First-principles data

uncovered amorphous Al2O3 surface, reaction AlCl3(NH3)* + NH3(g) → AlCl3(NH3)2* at a top Al atom (originally bonded to 3 O), surface unit cell of 1.11 nm² by HSE06-D3(BJ)//r2SCAN+rVV10 (remark: not checked against measurements; a state may be metastable; one patch of a glass that a learned potential made) -> ligand-uptake reaction energy -0.95 eV
amorphous form of AlF3, reaction AlH* + F* + H2(g) → AlH2* + HF(g) at a top Al atom (originally bonded to 5 F), surface unit cell of 1.39 nm² by RPBE//r2SCAN+rVV10 (remark: not checked against measurements; a state may be metastable; one site of one small amorphous model) -> ligand-uptake reaction energy 1.80 eV
a-HfO2 with 6.7 F/nm², reaction HfI2* + F* + HI(g) → HfI3* + HF(g) at a top Hf atom (originally bonded to 5 F and 1 O), surface unit cell of 1.19 nm² by HSE06-D3(BJ)//r2SCAN+rVV10 (remark: not checked against measurements; a state may be metastable; one patch of a glass that a learned potential made; the surface is metastable, as it has a lower form) -> ligand-uptake reaction energy 0.17 eV
β-ZrF4(100) with one added ZrF4 unit, reaction Zr* + F* + CH3OH(g) → Zr(OCH3)* + HF(g) at the added Zr atom (originally bonded to 6 F), 1.54 nm² cell by rev-vdW-DF2//r2SCAN+rVV10 (remark: not checked against measurements; a state may be metastable) -> ligand-uptake reaction energy 0.04 eV